DFT results

Compound & Functional & Remark & log10(k$_{1}$/s⁻¹), forward step, T = 200 °C & log10(k$_{1}$/s⁻¹), forward step, T = 300 °C & log10(k$_{1}$/s⁻¹), forward step, T = 400 °C & log10 k$_{b}$ (s⁻¹ per site, unit coverages) at 300 °C \\
\hline
surface decomposition of AlH(CH$_{3}$)$_{2}$F* to Al(CH$_{3}$)$_{2}$F* + H* on the Al termination of RuAl(100) & harmonic transition-state theory on RPBE//rev-vdW-DF2 & only an estimate, as no saddle converged & 6.8 & 7.9 & 8.7 & 9.3 \\